{"formula": "MgZnSi₂As₄", "sg": "Pc", "xc": "r2SCAN+D3(BJ)", "electron band mass [m0]": 0.31}